Simulation summary

Calculations on Zr₂O [Pnnm] with DFT-r2SCAN yield an electron-phonon coupling parameter of 0.318 and an average distance an electron travels between collisions at 300 K of 6.615 nm.
With DFT-r2SCAN, we obtain for MoTi [Fd3̄m] an electron-phonon coupling parameter of 1.159 and an average distance an electron travels between collisions at 300 K of 1.740 nm.
Calculations on marcasite-type nickel diarsenide with DFT-r2SCAN yield an electron-phonon coupling parameter of 0.228 and an average distance an electron travels between collisions at 300 K of 12.29 nm.
Calculations on Ga₃CuSr₂ [Pmm2] with DFT-r2SCAN yield an electron-phonon coupling parameter of 0.465 and an average distance an electron travels between collisions at 300 K of 5.418 nm.
With DFT-r2SCAN, we obtain for Al₄CuPdSc₂ [Amm2] an electron-phonon coupling parameter of 0.211 and an average distance an electron travels between collisions at 300 K of 11.81 nm.
With DFT-r2SCAN, we obtain for Ti2Pt3 [C2/m] an electron-phonon coupling parameter of 0.834 and an average distance an electron travels between collisions at 300 K of 2.258 nm.
With DFT-PBEsol, we obtain for VZrB₄ [Immm] (in the unit cell of TaVB₄) an electron-phonon coupling parameter of 0.241 and an average distance an electron travels between collisions at 300 K of 14.61 nm.
Calculations on LiTiZnGa [Pmmm] (on the lattice of MgTiZnGa) with DFT-r2SCAN yield an electron-phonon coupling parameter of 0.329 and an average distance an electron travels between collisions at 300 K of 6.520 nm.
With DFT-PBEsol, we obtain for RhHfSi₂ [Pmn2₁] (in the unit cell of HfNiSi₂) an electron-phonon coupling parameter of 0.640 and an average distance an electron travels between collisions at 300 K of 3.489 nm.
With DFT-r2SCAN, we obtain for Al₃Ta₂ [Fdd2] an electron-phonon coupling parameter of 0.959 and an average distance an electron travels between collisions at 300 K of 2.015 nm.
Calculations on IrTa₃ [Pm3̄n] with DFT-r2SCAN yield an electron-phonon coupling parameter of 0.215 and an average distance an electron travels between collisions at 300 K of 11.89 nm.
Calculations on IrNbTaHf [F4̄3m] with DFT-r2SCAN yield an electron-phonon coupling parameter of 0.460 and an average distance an electron travels between collisions at 300 K of 5.150 nm.
Calculations on B19 AuCd [Pmma] (in the unit cell of ZrAu) with DFT-PBEsol yield an electron-phonon coupling parameter of 0.508 and an average distance an electron travels between collisions at 300 K of 11.52 nm.
With DFT-PBEsol, we obtain for WV [Amm2] an electron-phonon coupling parameter of 0.445 and an average distance an electron travels between collisions at 300 K of 7.782 nm.
With DFT-r2SCAN, we obtain for NiIrMo₂ [Cmmm] an electron-phonon coupling parameter of 0.588 and an average distance an electron travels between collisions at 300 K of 5.467 nm.
Calculations on Sc2C [Pnnm] with DFT-PBEsol (remark: doubtful) yield an electron-phonon coupling parameter of 0.518 and an average distance an electron travels between collisions at 300 K of 1.957 nm.